formula & symmetry & system & theory & remark & result \\
\hline
Ti3Co2Cu & P4/mmm & (110) surface, 4.2 Å film & SOGGA & - & N(E) within ~0.2 eV of E$_F$ 1.053 states/eV per atom; maximum site-projected spin moment 0.000 μ_B \\
(101) intermetallic HfZr$_4$Zn surface & P4/mmm & 12.2 Å film & GGA-PBEsol & - & N(E) within ~0.2 eV of E$_F$ 1.324 states/eV per atom \\
MnFe2CoNi2 & P4/mmm & (110) surface, 5.2 Å film & SOGGA & - & N(E) within ~0.2 eV of E$_F$ 1.041 states/eV per atom; spin polarization around the Fermi energy -46.44 %; maximum site-projected spin moment 3.842 μ_B \\
Au4ZnGe & Fddd & (010) surface, 6.7 Å film & vdW-DF2 & - & N(E) within ~0.2 eV of E$_F$ 0.463 states/eV per atom \\
intermetallic ScRuIn & P$\bar{6}$2m & - & r²SCAN & - & N(E) within ~0.2 eV of E$_F$ 0.774 states/eV per atom \\
intermetallic La$_2$Pd$_2$Au$_3$ & C2/m & - & SOGGA & - & N(E) within ~0.2 eV of E$_F$ 0.435 states/eV per atom \\
(11$\bar{2}$0) intermetallic Au$_2$Cu$_2$Sn$_3$Bi surface & P3m1 & 4.3 Å film & r²SCAN & doubtful & N(E) within ~0.2 eV of E$_F$ 0.401 states/eV per atom \\
Pd$_8$Zn$_2$As (palladium zinc arsenide) & Immm & (001) facet, 6.6 Å film & r2SCAN+SOC & - & N(E) within ~0.2 eV of E$_F$ 0.535 states/eV per atom \\
(010) intermetallic Au$_2$Ag$_7$Ga$_2$ surface & C2/m & 12.0 Å film & GGA-PBEsol & - & N(E) within ~0.2 eV of E$_F$ 0.341 states/eV per atom \\
LiTl2TiCl6 & R-3 & - & LDA & - & N(E) within ~0.2 eV of E$_F$ 0.699 states/eV per atom; spin polarization around the Fermi energy 100 %; maximum site-projected spin moment 0.773 μ_B \\
(10$\bar{1}$1) intermetallic Cr$_8$Ru$_5$ surface & R$\bar{3}$m & 11.8 Å film & r²SCAN & - & N(E) within ~0.2 eV of E$_F$ 1.072 states/eV per atom \\
ZrNi2Sn & P63/mmc & - & LDA & - & N(E) within ~0.2 eV of E$_F$ 0.702 states/eV per atom \\
MoSi2-type Ti2Pd & I4/mmm & (101) surface, 8.8 Å film & HSE06 & - & N(E) within ~0.2 eV of E$_F$ 0.662 states/eV per atom \\
MgAgAs-type AuSnTm & - & - & PBEsol+SOC & - & N(E) within ~0.2 eV of E$_F$ 3.209 states/eV per atom; maximum site-projected spin moment 1.275 μ_B; largest single-atom μ$_{orb}$ (magnitude) 2.454 μ_B \\
(100) intermetallic RuCo$_2$Cu surface & I$\bar{4}$m2 & 7.0 Å film & GGA-PBEsol & - & N(E) within ~0.2 eV of E$_F$ 1.472 states/eV per atom; spin polarization around the Fermi energy -20.96 %; maximum site-projected spin moment 1.779 μ_B \\
intermetallic Mg$_4$La$_2$PtCu & Amm2 & - & GGA-PBEsol & - & N(E) within ~0.2 eV of E$_F$ 0.568 states/eV per atom; isotropic shear modulus μ (Hill approximation) 29.13 GPa; VRH Young's modulus 74.87 GPa; Poisson's ratio (Voigt–Reuss–Hill average) 0.285; polycrystalline longitudinal elastic wave velocity v$_l$ 4.091 km/s; isotropic aggregate V$_S$ 2.243 km/s \\
(11$\bar{2}$0) intermetallic Co$_3$Zn surface & R$\bar{3}$m & 3.8 Å film & GGA-PBEsol & - & N(E) within ~0.2 eV of E$_F$ 1.157 states/eV per atom; spin polarization around the Fermi energy -68.73 %; maximum site-projected spin moment 1.887 μ_B \\
intermetallic AuZn$_4$Ga & P4/mmm & - & HSE06 & - & N(E) within ~0.2 eV of E$_F$ 0.174 states/eV per atom \\
(110) intermetallic MnRuNiGa surface & F$\bar{4}$3m & 6.2 Å film & r²SCAN & - & N(E) within ~0.2 eV of E$_F$ 0.570 states/eV per atom; spin polarization around the Fermi energy 17.03 %; maximum site-projected spin moment 4.018 μ_B \\
(100) intermetallic Ru$_6$Pt surface & C2/m & 13.3 Å film & vdW-DF & - & N(E) within ~0.2 eV of E$_F$ 1.228 states/eV per atom \\
(101) intermetallic Mg$_4$FeRh$_5$ surface & P4/mmm & 6.0 Å film & GGA-PBEsol & - & N(E) within ~0.2 eV of E$_F$ 0.815 states/eV per atom; spin polarization around the Fermi energy 15.42 %; maximum site-projected spin moment 3.165 μ_B \\
BaCuAlSi2 & I-4m2 & (100) surface, 4.3 Å film & optB86b-vdW & - & N(E) within ~0.2 eV of E$_F$ 0.525 states/eV per atom \\
Nb6WPt & I4/mmm & (100) surface, 9.2 Å film & r²SCAN & - & N(E) within ~0.2 eV of E$_F$ 0.929 states/eV per atom \\
(001) intermetallic AgAl surface & Pmmn & 4.7 Å film & GGA-PBEsol & doubtful & N(E) within ~0.2 eV of E$_F$ 0.446 states/eV per atom \\
(100) intermetallic Rh$_4$Pt surface & I4/m & 9.0 Å film & GGA-PBEsol & - & N(E) within ~0.2 eV of E$_F$ 1.549 states/eV per atom \\
(110) intermetallic Co$_4$CuAl$_5$ surface & P4/mmm & 8.0 Å film & HSE12s & - & N(E) within ~0.2 eV of E$_F$ 0.248 states/eV per atom \\
(100) intermetallic Zr$_2$AgAl$_2$ surface & P4/mbm & 16.6 Å film & HISS & - & N(E) within ~0.2 eV of E$_F$ 0.342 states/eV per atom \\
(001) intermetallic CoPt$_2$ surface & Cmcm & 7.6 Å film & GGA-PBEsol & - & N(E) within ~0.2 eV of E$_F$ 1.383 states/eV per atom; spin polarization around the Fermi energy -50.38 %; maximum site-projected spin moment 2.090 μ_B \\
(010) AuBaBiPtSb surface & P2$_1$/m & 4.8 Å film & GGA-PBEsol & - & N(E) within ~0.2 eV of E$_F$ 0.458 states/eV per atom \\
ScCoH3 & Cmcm & (100) surface, 5.2 Å film & GGA-PBEsol & - & N(E) within ~0.2 eV of E$_F$ 0.372 states/eV per atom; spin polarization around the Fermi energy 9.79 %; maximum site-projected spin moment 0.881 μ_B \\
NaMoF$_6$ (sodium molybdenum fluoride) & Fm$\bar{3}$m & (001) facet, 8.4 Å film & GGA-PBEsol & - & N(E) within ~0.2 eV of E$_F$ 0.923 states/eV per atom; spin polarization around the Fermi energy 99.95 %; maximum site-projected spin moment 0.568 μ_B \\
(010) monoclinic lanthanum cobalt manganite surface & - & 10.8 Å film & GGA-PBEsol & - & N(E) within ~0.2 eV of E$_F$ 0.384 states/eV per atom; spin polarization around the Fermi energy -56.08 %; maximum site-projected spin moment 2.841 μ_B \\